Computed values

Calculations on tetragonal boropollucite BCsO6Si2 with r2SCAN yield a hole mass (in the ab plane) of 5.5 m_e and a hole mass (along c) of 4.0 m_e.

With r²SCAN + spin-orbit coupling, we obtain for tetragonal Cl4CuGa (P-42c) a valence spin splitting of 0.00 meV and a conduction spin splitting of 0.00 meV.

With r2SCAN, we obtain for tetragonal Au5CaMg (I-4m2) a bulk modulus of 102 GPa.

Calculations on monoclinic CeRb2S4Sc (P2/m) with r²SCAN+rVV10 yield a nearest neighbours (Sc–S) of 2.63 Å, a nearest neighbours (Ce–S) of 2.83 Å and a nearest neighbours (Rb–S) of 3.24 Å.